Ni3V2O8 (space group P4332), ion: Cu, by: interstitial, directions: 1 / HSE06 (on a learned potential's structures, which DFT didn't relax again where its forces were small, with any size correction from that potential's own relaxations, and in HSE06's lattice) / HSE06 diffusion barrier for interstitial copper along the most favourable path 2.67 eV
layered hexagonal MgMoN2 / HSEsol / calculated smallest direct band-gap energy Eg,dir 2.45 eV / calculated electronic band gap Eg with SOC included 1.22 eV / crystal density 6.58 g/cm3 / E_compound − E_competing phases -275 meV atom⁻¹
half-Heusler MnIrSb (space group F-43m) / DFT (r2SCAN) (remark: the magnetic order is undecided) / maximum on-site magnetic moment 3.81 μ_B / saturation magnetization 0.70 T / Fermi-level spin polarization magnitude 17 % / energy change from FM to the most stable non-FM ordering 0.0 meV per magnetic atom; vs expt.: saturation moment per atom 1.27 μB (C1_b half-Heusler)
triclinic Na3LiWO5 (space group P-1, no. 2) / DFT (r2SCAN) / crystal density 4.98 g/cm3 / E_compound − E_competing phases -2 meV atom⁻¹ / energy of cohesion 4.93 eV per atom
LiCuAl2S4 (space group Pc) / DFT (r2SCAN) / crystal density 2.75 g/cm3 / E_compound − E_competing phases 8 meV atom⁻¹ / energy of cohesion 4.27 eV per atom
monoclinic Ni13FeO14 (space group C2/m, no. 12) / r2SCAN+U / E_compound − E_competing phases 13 meV atom⁻¹
MnIn15Te7Se16Br (space group Cm) / r2SCAN+rVV10 (remark: the magnetic order is undecided) / net spin moment 0.12 μB per atom
tetragonal FeCoAl2 (space group I4/mmm, no. 139), (1 1 2) surface plane / DFT (r2SCAN) / work function 4.57 eV